compound	space group	method	computed lowest direct bandgap [eV]
monoclinic Ti2HfBi2Na2O10	P2_1/c	HSE06	4.02